First-principles data

HISS gives C on O's site next to interstitial H in α-quartz SiO2 (P3221) (net spin 1 μB at charge 0 and 0 μB at charge -1) (remark: this method missed its lab check) a (0/1-) defect level above the top of the valence band of 5.99 eV and a (0/1-) defect level below the bottom of the conduction band of 2.98 eV.
HSE06 predicts that a gold interstitial defect in alpha-Si3N4 (remark: a lower state may be missing; spin-orbit coupling matters here, and is left out; less sure for a partly filled d or f shell; the host's gap may be too narrow; this method missed its lab check) has a (1+/0) defect level above the top of the valence band of 3.63 eV, a (1+/0) defect level below the bottom of the conduction band of 2.50 eV, a (0/1-) defect level above the top of the valence band of 3.89 eV and a (0/1-) defect level below the bottom of the conduction band of 2.24 eV.
DD-RSH-CAM gives interstitial As in ferroelectric LiNbO3 (R3c) (remark: a lower state may be missing; an unsure finite-size correction; the guest may have taken a host atom's site; this method missed its lab check) a (5+/3+) defect level above the top of the valence band of 3.75 eV and a (5+/3+) defect level below the bottom of the conduction band of 2.55 eV.
r²SCAN predicts that an arsenic vacancy in cubic BAs (most favourable atomic arrangement for each defect charge) (remark: the same atoms are lower as another defect; the spin is unsure; not checked against measurements) has a (0/1-) defect level above the top of the valence band of 0.77 eV, a d(E_T − E_V)/dp, 0/-1 level of -3 meV/GPa and a pressure dependence of the (0/-1) level depth below E_C, d(E_C − E_T)/dP of -4 meV/GPa.
r²SCAN with HSE06 band edges gives Sb on Y's site in cubic Y2O3 (Ia-3) (on the 8a site with 6 O neighbours at a mean 2.28 Å) (remark: the host's gap may be too narrow) a (2+/0) defect level above the top of the valence band of 3.15 eV, a (2+/0) defect level below the bottom of the conduction band of 2.51 eV, a (0/2-) defect level above the top of the valence band of 4.62 eV and a (0/2-) defect level below the bottom of the conduction band of 1.04 eV.
r²SCAN predicts that interstitial O in amorphous In-Ga-O with an In/Ga atomic ratio of 1/5 (site hosting a peroxo group at defect charge 0, one O having Ga and In neighbors at 1.88 and 2.13 Å respectively, its partner two Ga at 1.96 and 1.98 Å) (remark: a learned potential made the glass; not checked against measurements, and a related check on crystals missed; one site in one model) has a (0/2-) defect level above the top of the valence band of 0.98 eV.
DD-r²SCAN predicts that scandium at a substitutional site in c-Si (μ_tot(q = +1) = 0 μB, μ_tot(q = 0) = 1 μB, q = 0 in a metastable atomic configuration) (remark: it has rearranged away from the named sites) has a (1+/0) defect level above the top of the valence band of 0.37 eV and a (1+/0) defect level below the bottom of the conduction band of 0.77 eV.
HISS gives a native hafnium interstitial in monoclinic HfO2 (P2_1/c) (μ_tot(q = +1) = 1 μB, μ_tot(q = 0) = 0 μB, q = +1 in a metastable atomic configuration) (remark: this method missed its lab check) a (1+/0) defect level above the top of the valence band of 5.43 eV and a (1+/0) defect level below the bottom of the conduction band of 1.14 eV.
r²SCAN gives interstitial O in amorphous InGaZnO4 of low density (5.24 g/cm³) (at a site where it rests at charge 0 as a peroxide ion, with O bonded to Ga at 1.87 Å, Zn at 2.11 Å, and O bonded to Ga at 1.91 Å, In at 2.54 Å) (remark: a learned potential made the glass; not checked against measurements, and a related check on crystals missed; one site in one model) a (0/2-) defect level above the top of the valence band of 0.40 eV.
DD-RSH-CAM gives a silver interstitial defect in corundum (Al2O3) (remark: a lower state may be missing; the guest may have taken a host atom's site; the carriers may be the host's own; less sure for a partly filled d or f shell; a charge may not be stable; the host's gap may be too wide; this method missed its lab check) a (4+/3+) defect level above the top of the valence band of 0.88 eV and a (4+/3+) defect level below the bottom of the conduction band of 9.10 eV.
HSE06 predicts that N on O's site in amorphous In-Zn oxide (In:Zn = 1:5) (at an O site originally bonded to Zn at 1.94 Å, In at 2.09 Å, In at 2.25 Å) (remark: a learned potential made the glass; not checked against measurements, and a related check on crystals missed; one site in one model; may include the glass's own relaxation) has a (1+/1-) defect level above the top of the valence band of 1.82 eV.
r²SCAN predicts that germanium incorporated on the nitrogen sublattice in hexagonal GaN (total magnetic moment 2 μB for q = +1 and 1 μB for q = 0) (remark: this method missed its lab check) has a (1+/0) defect level above the top of the valence band of 0.83 eV and a (1+/0) defect level below the bottom of the conduction band of 1.54 eV.
G₀W₀@r²SCAN + r²SCAN relaxation energies predicts that tantalum incorporated on the copper sublattice in Cu2O (Pn-3m) (remark: spin-orbit coupling matters here, and is left out; less sure for a partly filled d or f shell; a charge may not be stable; not converged with the cell's size; not checked against measurements) has a (1-/2-) defect level above the top of the valence band of 1.84 eV.
r²SCAN+rVV10 + spin-orbit coupling predicts that Y on S's site in free-standing monolayer 2H-MoS2 (remark: such values missed their lab check) has a (1+/0) defect level above the top of the valence band of 0.40 eV, a (1+/0) defect level below the bottom of the conduction band of 1.33 eV, an ε(+1/0) vs. vacuum of -5.73 eV, a (0/1-) defect level above the top of the valence band of 1.46 eV, a (0/1-) defect level below the bottom of the conduction band of 0.27 eV and an ε(0/-1) vs. vacuum of -4.67 eV.
HSE06 predicts that molybdenum incorporated on the aluminum sublattice in CuAu-ordered GaAlAs2 (P-4m2) (atomically ordered alloy) (remark: less sure for a partly filled d or f shell) has a (1+/0) defect level above the top of the valence band of 0.97 eV, a (1+/0) defect level below the bottom of the conduction band of 0.88 eV, a (0/1-) defect level above the top of the valence band of 1.58 eV and a (0/1-) defect level below the bottom of the conduction band of 0.27 eV.
DD-RSH-CAM predicts that palladium at a substitutional site in diamond (C) (remark: less sure for a partly filled d or f shell) has a (2+/1+) defect level above the top of the valence band of 1.20 eV, a (2+/1+) defect level below the bottom of the conduction band of 4.36 eV, a (1+/0) defect level above the top of the valence band of 2.48 eV, a (1+/0) defect level below the bottom of the conduction band of 3.08 eV, a (0/1-) defect level above the top of the valence band of 3.52 eV and a (0/1-) defect level below the bottom of the conduction band of 2.04 eV.
r²SCAN+rVV10 predicts that substitutional defect Ge_Sn in an unsupported 1T-SnS2 sheet one monolayer thick (remark: such values missed their lab check) has a (1-/2-) defect level above the top of the valence band of 2.77 eV, a (1-/2-) defect level below the bottom of the conduction band of -0.81 eV, an ε(-1/-2) vs. vacuum of -4.35 eV, a (2+/0) defect level above the top of the valence band of -0.13 eV, a (2+/0) defect level below the bottom of the conduction band of 2.08 eV and an ε(+2/0) vs. vacuum of -7.24 eV.
HSE06 predicts that Ti adatom defect on a suspended 1T-PtS2 monolayer (remark: the same atoms are lower as another defect; such values missed their lab check) has a (2+/0) defect level above the top of the valence band of 0.50 eV, a (2+/0) defect level below the bottom of the conduction band of 2.19 eV and an ε(+2/0) vs. vacuum of -6.52 eV.
HSE06 gives In_Sn in free-standing monolayer SnO (remark: such values missed their lab check) a (1+/0) defect level above the top of the valence band of 0.77 eV, a (1+/0) defect level below the bottom of the conduction band of 3.22 eV, an ε(+1/0) vs. vacuum of -5.33 eV, a (0/1-) defect level above the top of the valence band of 1.82 eV, a (0/1-) defect level below the bottom of the conduction band of 2.18 eV and an ε(0/-1) vs. vacuum of -4.28 eV.
DD-RSH-CAM gives ruthenium incorporated on the aluminum sublattice in rhombohedral perovskite LaAlO3 (remark: not converged with the cell's size; less sure for a partly filled d or f shell; r2SCAN misplaces the host's 4f levels; the carriers may be the host's own; a charge may not be stable; the host's gap may be too wide) a (3+/2+) defect level above the top of the valence band of 0.57 eV and a (3+/2+) defect level below the bottom of the conduction band of 5.82 eV.
r²SCAN+rVV10 gives free-standing phosphorene monolayer with Ge at one P site (remark: such values missed their lab check) a (0/1-) defect level above the top of the valence band of 0.58 eV, a (0/1-) defect level below the bottom of the conduction band of 0.45 eV and an ε(0/-1) vs. vacuum of -4.61 eV.
G₀W₀@r²SCAN + r²SCAN relaxation energies predicts that a silicon interstitial defect in rhombohedral YOF (R-3m) (remark: a lower state may be missing; the host's gap may be too narrow; the carriers probably lie mostly on the host's atoms; not converged with the cell's size; not checked against measurements) has a (0/2-) defect level above the top of the valence band of 5.63 eV.
HSE06 predicts that calcium incorporated on the germanium sublattice in GeSi3 (P-4m2) (atomically ordered alloy) (remark: a charge may not be stable; may be too deep; this method missed its lab check) has a (1-/2-) defect level above the top of the valence band of 0.77 eV and a (1-/2-) defect level below the bottom of the conduction band of 0.15 eV.
HSE06 gives nitrogen incorporated on the oxygen sublattice in anatase (TiO2) (remark: the host's gap is unsure; not checked against measurements) a (4+/1-) defect level above the top of the valence band of 2.10 eV and a (4+/1-) defect level below the bottom of the conduction band of 1.58 eV.